Task: estimate the r2SCAN ΔSCF on HSE06 geometries result for an O atom (bonded to 1 H at 0.97 Å, 1 Zn at 1.94 Å and 1 In at 2.15 Å; bonded to the added H; 1.8 Å into the amorphous InGaZnO4 from the interface) at Cu on Ga's site with added H (charge -1; 3.7 Å into the amorphous InGaZnO4 from the interface) in a stack of model 2 of an amorphous SiO2 film on amorphous InGaZnO4 (remark: atoms' shifts narrowly missed their lab check; one small model of the interface; includes a wider rearrangement of the stack; a lower structure may be missing).
Answer: O 1s chemical shift relative to the same atom in the absence of the defect 1.32 eV

Q: What does r2SCAN ΔSCF give for an O atom (neighbours Ga at 1.83 Å (which has 4 O), In at 2.12 Å (5 O), In at 2.17 Å (5 O); 2.51 Å from the defect) at an O vacancy holding one H (charge +1; as H on metal; the missing O was bonded to 2 In and 1 Ga; nearest metals Ga at 1.7 Å, In at 2.1 Å, In at 2.3 Å, Ga at 3.4 Å and Ga at 3.5 Å) in amorphous In-Ga oxide (In:Ga = 1:2) (remark: not checked against measurements; a learned potential made the glass; without the cell's charged background, about 0.2 eV higher per unit of positive charge)?
A: The XPS chemical shift ΔE_b of the O 1s level relative to its mean in the defect-free film is 0.01 eV.

Task: estimate the HSE06 ΔSCF result for an O atom (bonded to 2 Ga at 1.83 to 1.87 Å and 1 Zn at 2.04 Å; 2.1 Å from the defect's centre; 2.2 Å into the amorphous InGaZnO4 from the interface) at an O vacancy (charge +2; 3.9 Å into the amorphous InGaZnO4 from the interface) in a stack of amorphous Al2O3 on amorphous InGaZnO4 (remark: atoms' shifts narrowly missed their lab check; one small model of the interface; includes a wider rearrangement of the stack; an unsure alignment).
Answer: O 1s chemical shift relative to the same atom in the absence of the defect 0.94 eV

Q: What does HSE06 ΔSCF on HSE06+D3(BJ) geometries give for an O atom (bonded to 3 Si at 1.76 to 1.80 Å; 4.4 Å from the defect's centre; 5.5 Å into the amorphous SiO2 from the interface) at an O vacancy (charge +2; 1.8 Å into the amorphous SiO2 from the interface) in a stack of amorphous SiO2 film on a monolayer of MoS2 (remark: atoms' shifts narrowly missed their lab check; one small model of the interface; includes a wider rearrangement of the stack)?
A: The O 1s chemical shift relative to the same atom in the absence of the defect is 3.32 eV.

Task: estimate the PBEsol ΔSCF on r2SCAN geometries result for a Sn vacancy defect complexed with a substitutional Y impurity at the Sn site in romarchite (tin monoxide) (charge -1, atom: O with 2 Sn at 2.12 to 2.25 Å, 1 Y at 2.18 Å and 1 O at 2.62 Å, part of the defect) (remark: such values missed their lab check).
Answer: O 1s binding energy shift with respect to the pristine bulk -0.77 eV

Task: estimate the PBEsol ΔSCF on r2SCAN+rVV10 geometries result for an O atom (in C12H28HfO4; bonded to C and Hf; one of 3 alike) of reacted Hf(OiPr)4 (split into C9H21HfO3 (on O) and C3H7O (on Si)) on amorphous SiO2 bearing 4.1 silicon-bound CH3 groups per square nanometer (coverage 0.34 per nm²) (remark: not checked against measurements; one small patch, and a learned potential made the glass; other products may be lower).
Answer: core-level O 1s binding-energy shift (relative to O bonded to C and Hf in gaseous Hf(OiPr)4) -0.34 eV

Q: What does LAK ΔSCF on r2SCAN geometries give for an O atom (neighbours Ga at 1.82 Å (which has 4 O), Ga at 1.85 Å (4 O), Ga at 1.91 Å (4 O); 2.44 Å from the defect) at an O vacancy (charge +2; the missing O was bonded to 3 Ga; nearest metals Ga at 2.1 Å, Ga at 2.4 Å, Ga at 3.0 Å, Ga at 3.1 Å and Ga at 3.6 Å) in amorphous In-Ga-O with In:Ga = 1:5 (remark: not checked against measurements; a learned potential made the glass; includes a lasting rearrangement of the glass; without the cell's charged background, about 0.2 eV higher per unit of positive charge)?
A: The XPS chemical shift ΔE_b of the O 1s level relative to its mean in the defect-free film is 0.83 eV.

Task: estimate the r2SCAN ΔSCF on HSE06 geometries result for an O atom (bonded to 3 Zr at 2.08 to 2.18 Å; 2.6 Å from the defect's centre; 4.5 Å into the amorphous ZrO2 from the other interface) at an O vacancy (charge 0; 5.5 Å into the amorphous ZrO2 from the interface) in a stack of amorphous Al2O3 with an amorphous ZrO2 overlayer (remark: atoms' shifts narrowly missed their lab check; one small model of the interface).
Answer: O 1s CLS vs. mean BE inside defect-free a-ZrO2 -0.14 eV

Task: estimate the LAK ΔSCF on r2SCAN geometries result for an O atom (neighbours Ga at 1.89 Å (which has 4 O), Ga at 2.15 Å (5 O), In at 2.22 Å (5 O), In at 2.38 Å (4 O); 2.68 Å from the defect) at interstitial H (charge -1; as H on metal; nearest metals Ga at 1.7 Å, In at 1.8 Å, Ga at 2.7 Å, In at 3.1 Å and Ga at 3.3 Å) in amorphous In-Ga-O with In:Ga = 1:1 (remark: not checked against measurements; a learned potential made the glass; usually not the lowest form at this charge; includes a lasting rearrangement of the glass; without the cell's charged background, about 0.2 eV higher per unit of positive charge).
Answer: XPS chemical shift ΔE_b of the O 1s level relative to its mean in the defect-free film 0.52 eV

Q: What does PBEsol ΔSCF on HSE06 geometries give for an O atom (bonded to 2 Al at 1.88 to 1.93 Å and 1 Ge at 1.89 Å; 3.4 Å from the defect's centre; 1.2 Å into the amorphous Al2O3 from the interface) at a Ge dangling bond (backed by three Ge) with N in place of the Ge (charge 0; 1.1 Å into the Ge from the interface) in a stack of Al2O3 on Ge(001) (remark: atoms' shifts narrowly missed their lab check; one small model of the interface)?
A: The O 1s chemical shift relative to the same atom in the absence of the defect is -0.20 eV, the initial-state part of the defect-induced O 1s BE shift (same atom, with vs. without the defect) is -0.12 eV and the final-state term of ΔE_B(O 1s) relative to the same atom in the defect-free model is -0.08 eV.

Q: What does LAK ΔSCF on r2SCAN geometries give for an O atom (of a hydroxyl; neighbours Ga at 1.85 Å (which has 4 O), Zn at 1.97 Å (4 O); H at 0.971 Å; 0.97 Å from the defect) at interstitial H (charge +1; as a hydroxyl; nearest metals Ga at 2.4 Å, Zn at 2.6 Å, Ga at 2.7 Å, Zn at 2.9 Å and Ga at 3.1 Å) in amorphous Ga-Zn-O with Ga:Zn = 1:1 (remark: a learned potential made the glass; without the cell's charged background, about 0.2 eV higher per unit of positive charge)?
A: The XPS chemical shift ΔE_b of the O 1s level relative to its mean in the defect-free film is 1.72 eV.

Task: estimate the HSE06 ΔSCF on r2SCAN geometries result for a substitutional Rh impurity at the Mg site in periclase (magnesium oxide) (charge +1, atom: O with 1 Rh at 2.08 Å and 5 Mg at 2.12 to 2.15 Å, 2.1 Å from the defect) (remark: such values missed their lab check).
Answer: O 1s binding energy shift with respect to the pristine bulk 0.86 eV